Computed values

When one adsorbed Pd atom on the bare (10-10) surface of GaN is calculated with transition-state theory on PBEsol with r2SCAN+rVV10's prefactor (remark: the same calculation in r2SCAN+rVV10 missed its lab check on barriers), the rate per path of hopping in the second easiest direction (25 °C) is 0.83 s⁻¹, the rate per path of hopping in the second easiest direction (100 °C) is 260 s⁻¹, the rate per path of hopping in the second easiest direction (250 °C) is 180000 s⁻¹ and the rate per path of hopping in the second easiest direction (400 °C) is 6.7e+06 s⁻¹.

We ran transition-state theory on RPBE with PBEsol's prefactor on Ir(110) with a single Ir adatom (remark: the same calculation in r2SCAN+rVV10 missed its lab check on barriers) and found that its rate per path of hopping in the second easiest direction (25 °C) is 2.9e-11 s⁻¹, its rate per path of hopping in the second easiest direction (100 °C) is 1e-06 s⁻¹, its rate per path of hopping in the second easiest direction (250 °C) is 0.15 s⁻¹ and its rate per path of hopping in the second easiest direction (400 °C) is 110 s⁻¹.

When a W adatom on Cu(110) is calculated with transition-state theory on RPBE with r2SCAN+rVV10's prefactor (remark: the same calculation in r2SCAN+rVV10 missed its lab check on barriers; the adatom is metastable, as it's lower once it enters or rearranges the surface; functionals disagree on its spin), the rate per path of hopping in the second easiest direction (25 °C) is 1.5e-15 s⁻¹, the rate per path of hopping in the second easiest direction (100 °C) is 4.7e-10 s⁻¹, the rate per path of hopping in the second easiest direction (250 °C) is 0.00086 s⁻¹ and the rate per path of hopping in the second easiest direction (400 °C) is 2.6 s⁻¹.

We ran transition-state theory on HSE06//r2SCAN+rVV10 with r2SCAN+rVV10's prefactor on a single Ti adatom on bare AlN(10-10) (remark: the same calculation in r2SCAN+rVV10 missed its lab check on barriers; the adatom is metastable, as it's lower once it enters or rearranges the surface; assumes that the spin changes freely along the path) and found that its rate per path of hopping in the second easiest direction (25 °C) is 3.1e-22 s⁻¹, its rate per path of hopping in the second easiest direction (100 °C) is 3.1e-15 s⁻¹, its rate per path of hopping in the second easiest direction (250 °C) is 2.9e-07 s⁻¹ and its rate per path of hopping in the second easiest direction (400 °C) is 0.0077 s⁻¹.

When a single H adatom on bare rutile TiO2(110) is calculated with transition-state theory on rev-vdW-DF2 (remark: the same calculation in r2SCAN+rVV10 missed its lab check on barriers; depends on the slab's thickness; the prefactor is assumed, and may be tenfold off), the rate per path of hopping in the second easiest direction (25 °C) is 8.8e-25 s⁻¹, the rate per path of hopping in the second easiest direction (100 °C) is 2.8e-17 s⁻¹, the rate per path of hopping in the second easiest direction (250 °C) is 1.1e-08 s⁻¹ and the rate per path of hopping in the second easiest direction (400 °C) is 0.00067 s⁻¹.

We ran transition-state theory on r2SCAN+rVV10 with PBEsol's prefactor on a single Pd adatom on Pt(110) (remark: this method missed its lab check on barriers; the slab's magnetism may be an artefact) and found that its rate per path of hopping in the second easiest direction (25 °C) is 1.6e-12 s⁻¹, its rate per path of hopping in the second easiest direction (100 °C) is 1.2e-07 s⁻¹, its rate per path of hopping in the second easiest direction (250 °C) is 0.043 s⁻¹ and its rate per path of hopping in the second easiest direction (400 °C) is 51 s⁻¹.

When an isolated Ni atom on pristine W2N(001) (tetragonal, prototype β-Mo2N) is calculated with transition-state theory on RPBE with rev-vdW-DF2's prefactor (remark: the same calculation in r2SCAN+rVV10 missed its lab check on barriers; the adatom is metastable, as it's lower once it enters or rearranges the surface; the surface is metastable, as it has a lower form), the rate per path of hopping in the second easiest direction (25 °C) is 9.7e-07 s⁻¹, the rate per path of hopping in the second easiest direction (100 °C) is 0.0046 s⁻¹, the rate per path of hopping in the second easiest direction (250 °C) is 70 s⁻¹ and the rate per path of hopping in the second easiest direction (400 °C) is 15000 s⁻¹.

We ran transition-state theory on r2SCAN+rVV10 on a single Ir adatom on Mo(211) (remark: this method missed its lab check on barriers; the program warned about an electronic state; the slab's magnetism may be an artefact) and found that its rate per path of hopping in the second easiest direction (25 °C) is 9.8e-18 s⁻¹, its rate per path of hopping in the second easiest direction (100 °C) is 6.9e-12 s⁻¹, its rate per path of hopping in the second easiest direction (250 °C) is 3.2e-05 s⁻¹ and its rate per path of hopping in the second easiest direction (400 °C) is 0.16 s⁻¹.

When a Pt adatom on Ni(110) is calculated with transition-state theory on RPBE (remark: the same calculation in r2SCAN+rVV10 missed its lab check on barriers), the rate per path of hopping in the second easiest direction (25 °C) is 9.3e-14 s⁻¹, the rate per path of hopping in the second easiest direction (100 °C) is 1.1e-08 s⁻¹, the rate per path of hopping in the second easiest direction (250 °C) is 0.0071 s⁻¹ and the rate per path of hopping in the second easiest direction (400 °C) is 12 s⁻¹.

We ran transition-state theory on r2SCAN+rVV10 with rev-vdW-DF2's prefactor on one platinum atom adsorbed on the bare (001) face of β-phase Mo2N (remark: this method missed its lab check on barriers; the slab's magnetism may be an artefact) and found that its rate per path of hopping in the second easiest direction (25 °C) is 2.9e-17 s⁻¹, its rate per path of hopping in the second easiest direction (100 °C) is 2.1e-11 s⁻¹, its rate per path of hopping in the second easiest direction (250 °C) is 9.7e-05 s⁻¹ and its rate per path of hopping in the second easiest direction (400 °C) is 0.48 s⁻¹.

We ran transition-state theory on PBEsol with r2SCAN+rVV10's prefactor on an isolated Al atom on 2×1-reconstructed Si(100) with each dimer atom capped by one H (remark: the same calculation in r2SCAN+rVV10 missed its lab check on barriers) and found that its rate per path of hopping in the second easiest direction (25 °C) is 3800 s⁻¹, its rate per path of hopping in the second easiest direction (100 °C) is 230000 s⁻¹, its rate per path of hopping in the second easiest direction (250 °C) is 2.4e+07 s⁻¹ and its rate per path of hopping in the second easiest direction (400 °C) is 3.2e+08 s⁻¹.

When a single Cu adatom on bare α-quartz SiO2(0001), closed by siloxane bridges is calculated with transition-state theory on r2SCAN+rVV10 (remark: this method missed its lab check on barriers; the prefactor is assumed, and may be tenfold off; only a scale, as the barrier is under 3 kT), the rate per path of hopping in the second easiest direction (100 °C) is 4.1e+11 s⁻¹, the rate per path of hopping in the second easiest direction (250 °C) is 1.3e+12 s⁻¹ and the rate per path of hopping in the second easiest direction (400 °C) is 2.7e+12 s⁻¹.

When one Cl atom on the otherwise adsorbate-free, distorted (100) surface of cubic TaN is calculated with transition-state theory on RPBE with rev-vdW-DF2's prefactor (remark: the same calculation in r2SCAN+rVV10 missed its lab check on barriers; the program warned about an electronic state; a soft, vacancy-free slab, unlike the real crystal), the rate per path of hopping in the second easiest direction (25 °C) is 340 s⁻¹, the rate per path of hopping in the second easiest direction (100 °C) is 32000 s⁻¹, the rate per path of hopping in the second easiest direction (250 °C) is 5.7e+06 s⁻¹ and the rate per path of hopping in the second easiest direction (400 °C) is 1e+08 s⁻¹.

We ran transition-state theory on r2SCAN+rVV10 on a single As adatom on bare InAs(110) (remark: this method missed its lab check on barriers; a lower route may have been missed) and found that its rate per path of hopping in the second easiest direction (25 °C) is 1e-05 s⁻¹, its rate per path of hopping in the second easiest direction (100 °C) is 0.036 s⁻¹, its rate per path of hopping in the second easiest direction (250 °C) is 390 s⁻¹ and its rate per path of hopping in the second easiest direction (400 °C) is 68000 s⁻¹.